Simulation summary

rMS-RPBEl gives Ga3Al3P4As2 in #156 a formation energy of -0.5 eV atom⁻¹.

r2SCAN+D4 predicts that K2InGaH4 in Amm2 (remark: doubtful: it includes the strain energy of another functional's geometry) has a formation energy of -0.3 eV atom⁻¹.

BLYP gives YNi2In in #166 a formation energy of -0.4 eV atom⁻¹.

PBEsol predicts that In2B3Sb5 in #160 has a formation energy of 0.4 eV atom⁻¹.